Simulation summary

Sr$_2$BC$_2$N$_2$(CN) (No. 1) / r2SCAN meta-GGA / atomic volume: 17 A^3/atom
NiCoO$_4$ (No. 10), double counting: following, kelvin: 600 / PBEsol+DMFT at 600 K, paramagnetic / DMFT-calculated electronic gap of the paramagnet: 0.0 eV / effective mass enhancement from dynamical mean-field theory: 3.1 / Sommerfeld coefficient γ per formula unit from DMFT: 43.4 mJ/(mol K²) / maximum single-axis long-lived local moment of the paramagnetic phase from DMFT: 0.9 μ_B / largest instantaneous local magnetic moment along one axis from DMFT: 1.59 μ_B
U$_2$VC$_3$ (No. 166) / r2SCAN meta-GGA / ΔE$_f$: -0.3 eV per atom
NaSc(CN2)2 (Pbcn) / r2SCAN meta-GGA / magnetic moment per atom: 0.0 μ_B/atom
KCuZnF$_6$ (No. 216) / HSE06 hybrid DFT / magnetic moment per atom: 0.0 μ_B/atom
YFe$_2$H$_5$ (No. 129) / r2SCAN meta-GGA / ΔE$_f$: -0.2 eV per atom
Eu$_2$RhPd (No. 38) / r2SCAN+U / divalent-to-trivalent valence transition energy: 0.22 eV per ion / relative volume decrease for the 2+ → 3+ valence transition: 11.1 %
NaGaH$_3$ (No. 12) / r2SCAN meta-GGA / average energy required to remove all H$_2$: 0.38 eV per molecule / maximum mass loss as H$_2$: 3.16 %
Nd3Ru4Os2P6 (I4/mmm) / r2SCAN meta-GGA / bulk modulus: 154 GPa
Co$_7$Zn (No. 225) / r2SCAN meta-GGA / theoretical density: 8.90 g/cc / E$_{compound}$ − E$_{competing}$ phases: 64 meV/atom / energy of cohesion: 4.27 eV per atom / density of states at the Fermi level: 0.90 per eV per atom
chalcopyrite copper indium diselenide / DFT (PBE) / magnetic moment per atom: 0.0 μ_B/atom
CsLiWS$_4$ (No. 82) / r2SCAN+rVV10 / theoretical density: 3.83 g/cc / E$_{compound}$ − E$_{competing}$ phases: 32 meV/atom / energy of cohesion: 4.40 eV per atom